Calculated properties

At the HSE06 level, Zn incorporated on the Al sublattice in rhombohedral lanthanum aluminium oxide (in its lowest form at each charge) (remark: rough, as the host's stress is far from linear; the supercell may bias an open shell's anisotropy; it may have changed its form; not checked against measurements) shows a ΔE_form (+2% biaxial strain, (001) plane, q = +1, E_F at VBM) of -473 meV.